Calculated properties

Calculations on Mo$_{5}$TaTiW (space group P4$_{2}$/mmc) with rev-vdW-DF2 (remark: doubtful: it includes the strain energy of another functional's geometry) yield an alloy formation enthalpy from the P42/mmc parent compounds TaW$_{2}$Mo$_{5}$ and TaTi$_{2}$Mo$_{5}$ of -31.90 meV atom⁻¹.
Calculations on Ta2Ti3WMo10 (space group Pmmm) with DFT-HSE06 (remark: doubtful: it includes the strain energy of another functional's geometry) yield an alloy formation enthalpy from the P42/mmc parent compounds TaW$_{2}$Mo$_{5}$ and TaTi$_{2}$Mo$_{5}$ of -29.11 meV atom⁻¹.